Computed values

Hf2RhCu3 (P4mm) was studied in PET-MAD-S 1.6 (machine-learned potential), where its formation energy from the elements equals -0.4 eV atom⁻¹.
Within PET-OMat-S (machine-learned potential), In4Al3P6As (R3m) is found to have a formation energy from the elements of -0.4 eV atom⁻¹.
Within DFT-r2SCAN, MnCoGe (P-62m) (remark: doubtful: it relaxed to a cell whose proportions differ from the given one's by over 8%) is found to have a formation energy from the elements of -0.3 eV atom⁻¹.
Y2OsPt3Si4 (P-4m2) was studied in DFT-HSE06, where its formation energy from the elements equals -1.2 eV atom⁻¹.